hydroxylated (101) face of α-cristobalite SiO2 with 4.9 OH nm⁻² present as single silanols, band of the antisymmetric C-H stretch of CH3 bonded to N (the 2nd highest in wavenumber of 3 such; 3 modes per cell) at the reacting site after the step Hf-O-H* + SiH(NMe2)3 → Hf-O-SiH(NMe2)2* + HNMe2 (earlier: HfCl4 binds at O-H and loses Cl as HCl, then H2O replaces the grafted group's Cl with OH, releasing HCl (three times)), supercell cross-section 1.6 nm² by rev-vdW-DF2 (remark: the product may have lower forms) => mean bond length ⟨r⟩ of the stretching bonds 1.104 Å